Calculated properties

formula & space group & method & electric field gradient V$_{zz}$ at Au [×10²¹ V/m²] & η$_{Q}$(Au) & Au NQCC (absolute value) [MHz] & highest-frequency Au NQR line [MHz] \\
\hline
Au$_{2}$Zn & Immm & r2SCAN meta-GGA & 7.31 & 0.24 & 96.7 & 48.8 \\